Crystal & Space group & Method & Remark & Enthalpy of mixing ΔH$_{mix}$ from the P-3m1 end members Ca$_3$SeTe$_2$ and Ba$_3$SeTe$_2$ [meV/atom] \\
\hline
Ba$_4$Ca$_5$Se$_3$Te$_6$ & C2 & r²SCAN+D4 & doubtful: it includes the strain energy of another functional's geometry & 55.25 \\
Ba8CaSe3Te6 & P31m & rev-vdW-DF2 & doubtful: it includes the strain energy of another functional's geometry & 20.78 \\
Ba$_2$Ca$_7$Se$_3$Te$_6$ & Cm & r²SCAN0 & doubtful: it includes the strain energy of another functional's geometry & 36.37 \\